[DFT (PBE)] Ca2Sb in I4/mmm: net spin moment = 0.00 μB per atom
[VASP (PBE+U)] Al₂₁Ga₉In₆N₃₆ containing carbon as an impurity: Et − Ev = 1.199 eV, log10 hole capture coefficient = -11.1 cm³/s, DLTS signal peak temperature Tp = 686 K, coefficient of radiative electron capture = 0.223 10⁻¹³ cm³/s
[r2SCAN+rVV10] ThGeSi in I-4m2, (103) surface: surface energy γ = 0.93 J/m^2
[DFT (r2SCAN)] RbMgGaF₆ in F-43m: volume per atom = 13.5 A^3/atom